Q: What does HSE06 ΔSCF on r2SCAN geometries give for Si on Zr's site next to Y on Zr's site in monoclinic ZrO2 (space group P21/c) (charge -1, atom: Y with 7 O at 2.14 to 2.39 Å, part of the defect) (remark: such values missed their lab check, which had only other elements)?
A: The ΔEB(Y 3d) relative to Y_Zr (q = -1) is 0.46 eV.

Task: estimate the PBEsol ΔSCF on r2SCAN geometries result for a pair made of Y at the Sn position and Y at the Sn position (Y_{Sn}–Y_{Sn}) in α-SnO (charge +2, atom: Y with 5 O at 2.19 to 2.29 Å, part of the defect) (remark: such values missed their lab check, which had only other elements; less sure, as charge may have moved towards the hole).
Answer: ΔEB(Y 3d) relative to Y_Sn (q = +1) 0.01 eV